Computed values

- otherwise H-covered Si(110), band of the Si-H stretch of SiH2 bonded to Cl and Ge (the higher in wavenumber of 2 such; one mode per cell) at the reacting site after the step SiH2Cl2(g) → SiH2Cl* + Cl* (at two bonded surface atoms (bare Si and bare Ge)), 1.3 nm² cell: PBEsol (remark: not checked against measurements; the product may have lower forms; rough, from few k-points) IR intensity per cell summed over both in-plane directions 210 km/mol
- hydroxylated α-cristobalite SiO₂(101) (single silanols, 4.9 OH/nm²), band of the Si-O stretch of OH bonded to Hf and Si (one mode per cell) at the reacting site after the step O-HfCl3* + iPrOH → O-HfCl2(OiPr)* + HCl (earlier: HfCl4 binds at O-H and loses Cl as HCl), cell covering 1.6 square nanometres: PBEsol (remark: not checked against measurements; another conformer than in r2SCAN+rVV10; the product may have lower forms; rough, from few k-points) IR intensity per cell summed over both in-plane directions 260 km/mol